Computed values

PdPt5ZnAl (I2_12_12_1, no. 24) was studied in PBEsol, where its DOS within ~0.4 eV of E_F equals 0.711 states/eV per atom and its mixing energy relative to Pt6ZnAl and Pd6ZnAl in the P4/mmm structure equals -2.742 meV per atom.

Within PBE, ordered Ge0.75Si0.25 (R3m, no. 160) is found to have a computed widest band gap in the vicinity of the Fermi level of 0.223 eV and a computed energy gap between occupied and unoccupied states of 0.223 eV.

Within PBE, Zr3GeO8 (I-42m, no. 121) (remark: doubtful: it includes the strain energy of another functional's geometry) is found to have a formation energy from the elements of -3.0 eV/atom.

Within PBE, Hf2TiN3 (I4/mmm) is found to have a unit-cell edge length a of 3.160 Å, a c-axis length of 13.46 Å, a crystallographic density D_x of 11.04 g/cm³, an average nearest-neighbour interatomic distance of 2.193 Å and a smallest interatomic separation of 2.150 Å.

An atomically thin sheet of Zr3S4Se2 (C2/m, no. 12) (number of layers: 2) was studied in PBE0@PBE, where its computed min. direct gap equals 2.432 eV.

Within PBEsol, the inverse Heusler Fe2NiSi(110) surface (slab thickness = 3.9 Å) is found to have a magnetization M of 1.2 μB/atom.

An atomically thin sheet of ordered Hf0.5Zr0.5SeTe (C2/m, no. 12) (1-layer) was studied in PBE+D3(BJ), where its cleavage energy equals 0.5 J/m2.

Within r2SCAN, Hg replacing Al (site 1 of 4) in Al4HfZrC5 (Cm, no. 8) (1/12 substitution) is found to have a DOS within ~0.4 eV of E_F of 0.189 states/eV per atom.